Calculated properties

compound; symmetry; case; functional; remark; result
bond-breaking step that turns adsorbed Al(C2H5)3Cl into adsorbed Al(C2H5)3 plus chlorine adatom on Al/Sc-terminated Al3Sc(111); -; -; optB88-vdW//rev-vdW-DF2; this method puts whole depositions too far uphill; ΔE_rxn (species adsorbed separately) -0.40 eV
gas-phase reaction Ru(EtCp)(dmpd) + Si(OH)4 → Ru(OSi(OH)3)(EtCp) + Hdmpd; -; "second reactant: a molecular model of a silanol, in a model with no Si-H; surface modeled: silica; Hdmpd: 2,4-dimethyl-1,3-pentadiene, dmpd: 2,4-dimethylpentadienyl"; transition-state theory with Eckart tunneling on ωB97M-V//ωB97X-D3(BJ); "not checked against measurements; part of the path wasn't followed, so the barrier may be higher"; "log₁₀[k_∞(100 °C)/(cm³ molec⁻¹ s⁻¹)] -27.2; log₁₀[k_∞(200 °C)/(cm³ molec⁻¹ s⁻¹)] -24.1; log₁₀[k_∞(300 °C)/(cm³ molec⁻¹ s⁻¹)] -22.7; log₁₀[k_∞(400 °C)/(cm³ molec⁻¹ s⁻¹)] -21.7"
a-InGaZnO (In:Ga:Zn = 3:1:2); -; "O atom (bonded to 1 In, 1 Ga and 1 Zn; 3.70 Å from the defect) at an O vacancy holding one H (charge -1; as H on metal; the missing O was bonded to 4 In; nearest metals In at 1.9 Å, In at 2.0 Å, In at 2.3 Å, In at 2.3 Å and Ga at 3.5 Å)"; HSE06 on r2SCAN geometries; "such values missed their lab check; a learned potential made the glass; metals trap two of the electrons, and in HSE06 such forms are almost never as stable as charge +1"; C_Q (e²qQ/h) of ¹⁷O 4.01 MHz
amorphous Ga-Zn oxide (Ga:Zn = 2:1); -; "O atom (bonded to 2 Ga and 1 Zn; 3.13 Å from the defect) at an O vacancy (charge 0; the missing O was bonded to 3 Ga; nearest metals Ga at 1.4 Å, Ga at 1.6 Å, Ga at 2.3 Å, Zn at 3.2 Å and Ga at 3.3 Å)"; HSE06 on r2SCAN geometries; "such values missed their lab check; a learned potential made the glass"; C_Q (e²qQ/h) of ¹⁷O 4.89 MHz
OH-terminated amorphous Ta2O5 (4.7 OH nm⁻²); -; "HfCl4 adsorbed on a full inhibitor layer of butylphosphonic acid (bound by BuPO3H2 + OH* → PC4H10O3* + H2O; 4.7 per nm²), in-plane cell area 1.27 nm²"; ωB97M-V//r2SCAN+rVV10; "not checked against measurements; one patch of a glass that a learned potential made; the slab has a lower form"; molecular adsorption energy, E(surface + molecule) − E(surface) − E(molecule) -0.57 eV
a-GaZnO (Ga:Zn = 1:2); -; "O atom (bonded to 1 Ga and 3 Zn; 2.61 Å from the defect) at an O vacancy holding one H (charge -1; as H on metal; the missing O was bonded to 2 Ga and 1 Zn; nearest metals Zn at 1.6 Å, Ga at 1.8 Å, Zn at 3.0 Å, Ga at 3.2 Å and Zn at 3.3 Å)"; r2SCAN; "not checked against measurements; a learned potential made the glass; metals trap two of the electrons, and in HSE06 such forms are almost never as stable as charge +1; without the cell's charged background, about 0.2 eV higher per unit of positive charge; with the core hole its sign may differ"; "initial-state O 1s core-level shift (CLS) from the mean O binding energy in the defect-free film 0.06 eV; initial-state chemical shift of the O 1s XPS binding energy from the same atom's defect-free value -0.61 eV"
amorphous HfSiO4; -; reaction Si-O + H2O → Si-OH + H-O of one molecule with one Si-O bond, at one 1.68 Å bond picked for a low product, with the attacked Si bonded to 4 O, and the leaving O to 2 Si at an angle of 130° to the bond; rev-vdW-DF2 on r2SCAN+rVV10 geometries; "barely checked against measurements; a learned potential made the glass; other bonds change too; probably about 0.2 eV too low, to judge by coupled cluster on molecules; the search is unsure in glasses with a metal; includes the molecule's move from another atom, where it may react more easily"; transition-state energy above the molecule's lowest state beside the bond 2.93 eV
amorphous InGaZnO4 of low density (5.53 g/cm³); -; "In atom (neighbours O at 2.15, 2.18, 2.20, 2.23 and 2.33 Å; H at 1.84 Å; nearest metal In at 3.15 Å; 1.84 Å from the defect) at interstitial H (charge -1; as H on metal; nearest metals In at 1.8 Å, In at 2.3 Å, Ga at 3.2 Å, Zn at 3.5 Å and Ga at 3.5 Å)"; r2SCAN; "not checked against measurements; a learned potential made the glass; usually not the lowest form at this charge; without the cell's charged background, about 0.2 eV higher per unit of positive charge; with the core hole its sign may differ"; "initial-state In 1s core-level shift (CLS) from the mean In binding energy in the defect-free film -0.15 eV; initial-state chemical shift of the In 1s XPS binding energy from the same atom's defect-free value -0.57 eV"
abstraction Al(CH3)2Cl(g) + Cl(g) → Al(CH2)(CH3)Cl(g) + HCl(g); -; -; PW6B95-D3(BJ)//ωB97X-D3(BJ); "the same calculation in ωB97M-V missed its lab check on activation energies; the saddle lies below the separated products"; Δ‡H at 298 K (doublet PES, referenced to separated reactants) -37.5 kJ mol⁻¹
amorphous SiO2 with 4.1 OH per nm²; -; "reaction O-H* + HfCp(OMe)3 → O-Hf(C5H5)(OMe)2* + MeOH (HfCp(OMe)3 = (cyclopentadienyl)trimethoxohafnium) at a full inhibitor layer of (dimethylamino)trimethylsilane (bound by SiMe3(NMe2) + H* → SiC3H9* + C2H7N; 2.8 per nm²), less one molecule per cell,, 1.45 nm² cell, gas at 10 Pa"; transition-state theory on HSE06-D3(BJ)//r2SCAN+rVV10; "not checked against measurements; one patch of a glass that a learned potential made; the slab has a lower form; with estimated vibrations"; "log10 of the net rate per site in s⁻¹ at 150 °C, ignoring competing reactions 1.7; log10 of the net rate per site in s⁻¹ at 250 °C, ignoring competing reactions 0.3; log10 of the net rate per site in s⁻¹ at 350 °C, ignoring competing reactions -0.5"
Zr substituting for Al at the Σ9 (221)[1-10] symmetric tilt grain boundary in CsCl-type NiAl; -; Zr boundary coverage Γ = 1/(0.25 nm²), extension normal to the boundary at 0 K with the in-plane lattice clamped, bicrystal with 56 sites, least width 4.0 Å and 14 Å between adjacent boundaries, its length with clean boundaries defining zero strain; r2SCAN; a lower structure of the boundary may exist; "distance between the Al-Ni neighbours that the load stretches most (at 0% strain) 2.41 Å; max. cavity radius r_max (to nearest nucleus, ε = 0%) 2.1 Å"
amorphous In-Ga oxide (In:Ga = 3:1); -; O atom (neighbours Ga at 1.94 Å (which has 6 O), In at 2.06 Å (6 O), In at 2.12 Å (6 O)), defect-free, quenched sample 4; LAK ΔSCF on r2SCAN geometries; "not checked against measurements; a learned potential made the glass"; O 1s core-level binding energy shift relative to the O average in the defect-free film -0.40 eV
dissociative electron attachment to gas-phase ReO3Br yielding ReO2Br⁻ + O; -; -; ωB97M-V//ωB97X-D3(BJ); "not checked against measurements; unsure, as CCSD(T) disagrees"; thermodynamic threshold energy at 0 K 3.11 eV
Rh3In2S2; R-3m; r2SCAN structure; PBEsol + Boltzmann transport with a constant mean free path; not checked against measurements; "orbital contribution to the transverse MR ratio (3-axis avg., B·λ = 100 T·nm) 0.40 %; orbital contribution to the transverse MR ratio (3-axis avg., B·λ = 1000 T·nm) 17 %; longitudinal orbital magnetoresistance Δρ/ρ at Bℓ = 100 T nm, averaged over three axes 0.30 %; longitudinal orbital magnetoresistance Δρ/ρ at Bℓ = 1000 T nm, averaged over three axes 11 %"
gas-phase dissociative electron attachment e⁻ + ZnEt(iBu) → ZnEt⁻ + iBu; -; -; PBE0-D3(BJ)//ωB97X-D3(BJ); not checked against measurements; thermodynamic threshold energy at 0 K 2.08 eV
CoCl2(10-14) surface; -; reaction Co* + CH3CN(g) → Co(CH3CN)* at a top Co atom (originally bonded to 5 Cl), 1.49 nm² slab cell; RPBE//r2SCAN+rVV10; not checked against measurements; reaction energy of ligand uptake -0.27 eV
Si4O5N2 glass; -; reaction Si-N + H2O → Si-OH + H-N of one molecule with one Si-N bond, at one 1.75 Å bond picked for a low transition state, with the attacked Si bonded to 2 O and 2 N, and the leaving N to 3 Si at angles of 115° and 129° to the bond, at the transition state; r2SCAN+rVV10; "a learned potential made the glass; the attacked bond doesn't fully break"; "wavenumber of the imaginary mode with the remaining glass immobilised 1096 cm-1; separation between the Si under attack and the departing N 1.93 Å; d(Si–O) between the attacked atom and the O from the molecule 1.81 Å; d(O_molecule–H_transferred) 1.21 Å; d(N_leaving–H_transferred) 1.30 Å"
AlN (wurtzite), Gd content 16.7% of cation sites; -; single-domain (0001) epitaxial film, +3% biaxial strain, alloy modeled by one Al40Gd8N48 SQS; PBEsol; not checked against measurements; "piezoelectric coefficient e33 2.35 C/m2; piezoelectric coefficient e31 -0.58 C/m2; piezoelectric coefficient e15 -0.20 C/m2; piezoelectric modulus e31,f of a laterally clamped film -1.69 C/m2"
Ni adatom on a free-standing 1H-WSe2 monolayer with a nearest-neighbour Se divacancy in the top layer; -; adsorption from the upper side, relaxed; r2SCAN+rVV10; -; "Bader charge on the Ni atom -0.13 e; site-projected moment of Ni (Hirshfeld scheme) 0.00 μB; net magnetic moment (spin) 0 μB; nearest-neighbor Ni–W distance 2.43 Å"
dissociative electron ionisation of an isolated SnFBr3 molecule into SnFBr2⁺, atomic bromine and 2 outgoing electrons; -; -; ωB97M-V//ωB97X-D3(BJ); not checked against measurements; thermodynamic threshold energy at 0 K 11.61 eV
gas-phase reaction AlMeCl2(NH3) → AlMeCl2 + NH3; -; -; a collision-limit estimate on ωB97M(2)//PBE0-D3(BJ); not checked against measurements; "log10(k∞,max/s⁻¹) at 200 °C 2.7; log10(k∞,max/s⁻¹) at 300 °C 5.2; log10(k∞,max/s⁻¹) at 400 °C 6.9"
Hf0.5Zr0.5O2 in the tetragonal P42/nmc phase with 6.25% cerium substitution on the cation sublattice; -; coherent with the (111) plane of the polar phase at -1% biaxial strain, in its own most stable orientation, one SQS supercell (Hf15Zr15Ce2O64); r2SCAN; not checked against measurements; one third of the trace of the optical dielectric tensor 5.04
monoclinic HfO2; P2_1/c, #14; silicon–nitrogen complex (Si_Hf–N_O), charge +2, spin 1/2, on the O site with 3 Hf at a mean 2.08 Å, about C1 symmetry, nucleus: Hf with 6 O at 2.04 to 2.24 Å and 1 N at 2.22 Å, 2.22 Å from the atom with the most spin; PBEsol on HSE06 geometries; -; local spin population from Voronoi analysis -0.005 electrons
HCHO* → HCO* + H* on Pt(111); -; -; harmonic transition-state theory on RPBE//rev-vdW-DF2; -; "common logarithm of the rate constant of the back reaction in s⁻¹ per site, at 300 °C and unit coverages 1.3; log10 γ at 300 °C, γ = reaction probability per gas-surface collision -6.6"
Sc-doped layered hexagonal AlN (41.7% of cation sites, layers held flat); -; epitaxial constraint: wurtzite-phase (0001), biaxial strain +3%, single quasirandom configuration, Al28Sc20N48; HSE06 on r2SCAN+rVV10 geometries; not checked against measurements; "top of the valence band relative to that in the wurtzite film after aligning at the anion sites 0.61 eV; CBM relative to the wurtzite film's CBM (anion-aligned) -0.26 eV"
La-doped 180° (100) domain wall (La on the Hf site) in the polar orthorhombic Pca2_1 phase of Hf0.5Zr0.5O2; -; tetragonal pattern unchanged across the wall, polar layers unshifted, cations ordered in alternating planes ⊥ c, charge q = -1, defect position (0, 0, 0) in nonpolar parent-cell coordinates, wall area 51 Å²/defect; r2SCAN+rVV10; "not checked against measurements; uncorrected for its images' field, which can attract the wall"; energy difference between the two domains (absolute value) 0.030 eV
La4Al5Br2; Cmmm; r2SCAN structure, axes c < a < b; r2SCAN + SOC; -; "ρλ along the a axis at constant λ 68.2 ×10⁻¹⁶ Ω m²; b-axis ρ₀λ figure of merit in the constant-mean-free-path approximation 59.2 ×10⁻¹⁶ Ω m²; c-axis ρ₀λ figure of merit in the constant-mean-free-path approximation 33.7 ×10⁻¹⁶ Ω m²; ρλ product (constant mean free path, from the direction-averaged conductivity) 49.0 ×10⁻¹⁶ Ω m²"
free-standing monolayer 1H-MoS2 with one Nb_Mo substitutional defect and one adsorbed Pt atom; -; adatom at its binding site; r2SCAN+rVV10; this method missed its lab check; magnitude of z relative to the sheet midplane 2.75 Å
LaAl2; Fd-3m, #227; lanthanum on the aluminum site; RPBE + defect scattering theory; not checked against measurements; dρ_0/dc (c → 0) 53.4 μΩ cm per at.%
Sn2Hf; P6_222, #180; DFT-r2SCAN optimised crystal structure; r2SCAN; -; "ρλ along the a axis at constant λ 15.1 ×10⁻¹⁶ Ω m²; c-axis ρ₀λ figure of merit in the constant-mean-free-path approximation 19.1 ×10⁻¹⁶ Ω m²; ρλ product (constant mean free path, from the direction-averaged conductivity) 16.2 ×10⁻¹⁶ Ω m²"
Ruddlesden-Popper phase Sr2TiO4; -; (001)-oriented film under -2% biaxial strain, space group I4/mmm, axes of the ideal Ruddlesden-Popper cell with a ≤ b; LDA; "the same calculation in r2SCAN+rVV10 missed its lab check; r2SCAN+rVV10 missed a lab check of how strain shifts anatase's soft mode"; "soft-mode frequency (E ∥ a) 175 cm-1; soft TO mode frequency for E ∥ b 175 cm-1; soft TO mode frequency for E ∥ c 221 cm-1; a-axis soft-mode contribution normalized to the a-axis ionic dielectric constant 0.40; fraction of the b-axis ionic permittivity due to the soft mode 0.40; fractional soft-mode contribution to ε_ion along c 0.35"
gas-phase electron collision with CF3CF=CHF that yields a singly charged atomic hydrogen cation, neutral CF3CFCF and 2 free electrons; -; parent molecule: (Z)-1,2,3,3,3-pentafluoropropene; PBE0-D3(BJ)//ωB97X-D3(BJ); -; thermodynamic threshold energy at 0 K 18.43 eV